{"compound": "TaTiCSi", "space_group": "R3m", "method": "DFT (PBE)", "density of states within about 0.2 eV of the Fermi energy [states/eV per atom]": 0.614}
{"compound": "RbP2BiSe6", "space_group": "P2_1", "method": "HSE06@PBE", "calculated VBM–CBM gap [eV]": 2.7}
{"compound": "SnGeSi2O8", "space_group": "Pmmm", "system": "+1.6% uniaxial strain along [010]", "method": "DFT (PBEsol)", "length of lattice vector a [angstrom]": 2.853, "lattice parameter b [angstrom]": 6.364, "lattice constant c [angstrom]": 6.289, "D_calc [g/cm3]": 5.460, "mean NN distance [angstrom]": 1.847, "distance from oxygen to the closest atom in its first coordination shell [angstrom]": 1.809}
{"compound": "CSiO4", "space_group": "I4_1md", "method": "r2SCAN meta-GGA", "harmonic average of the effective mass of holes over crystal directions [mₑ]": 2.076}